1. Mg segregated to the Σ3 (112)[11̄0] coherent twin STGB in body-centred cubic Mo, dopant on Mo site, 8.22 dopant atoms/nm²: PBEsol + Landauer transport (remark: the same calculation in r2SCAN missed its lab check on pure metals' clean boundaries; the solute hardly binds there; the solute's site lies off the boundary plane; the solute changed the boundary's structure; may not be converged) specific resistance added to the clean boundary's 0.39 fΩ m², specific resistance 1.04 fΩ m², mean electron reflection probability 56.3 %, Landauer conductance per area 0.5421 ×10¹⁵ S/m²